revPBE+D3 predicts that B2 caesium iodide(1 1 0) (16.5 Å thin film) has a theoretical bandgap of 3.46 eV. In the lab, bulk CsI (Pm-3m) shows a band gap of 6.4 eV (host lattice of activated phosphor).
LDA predicts that the (11-20) surface of GaAlPAs (P3m1) (3.9 Å film) has a theoretical bandgap of 1.91 eV.